{"formula": "monoclinic zirconium dioxide", "sg": "P2₁/c, monoclinic", "case": "defect pair of a Sr dopant on a Zr site and a F dopant on an O site (Sr_Zr–F_O), charge 0, spin 1/2, on the O site with 3 Zr at a mean 2.09 Å, about C1 symmetry, nucleus: Zr with 7 O at 1.99 to 2.37 Å, 2.12 Å from the atom with the most spin", "xc": "HSE", "remark": "this charge is never the stable one; the isotropic part lacks core polarization", "axial ⁹¹Zr hyperfine coupling b (A∥ = a + 2b) [MHz]": -1.10}
{"formula": "ordered Hf₀.₅Zr₀.₅O₂", "sg": "Pc, monoclinic", "case": "defect pair of a H interstitial and an Y dopant on a Hf site (Hᵢ–Y_Hf), polar orthorhombic phase, Hf and Zr in alternate (001) planes, charge +1, spin 1/2, about C1 symmetry, nucleus: Zr with 7 O at 2.09 to 2.27 Å, 2.11 Å from the atom with the most spin", "xc": "PBEsol on HSE06 geometries", "remark": "the isotropic part lacks core polarization", "axial ⁹¹Zr hyperfine coupling b (A∥ = a + 2b) [MHz]": 0.21}